DFT results

## amorphous Al2O3 with 7.2×10¹⁴ F atoms/cm², top Al atom (originally bonded to 2 O and 2 F) carrying 2 NMe2 (the surface has 2 F fewer), periodic surface cell, 1.11 nm² in area
r2SCAN+rVV10 results
remark: a state may be metastable; one patch of a glass that a learned potential made; the surface is metastable, as it has a lower form
Bader atomic charge of Al: 2.53 e
total Bader charge of the ligands: -1.61 e
Δz of the Al atom (positive outward): 0.71 Å
d_min(Al–surface): 1.78 Å
number of remaining Al–surface bonds: 2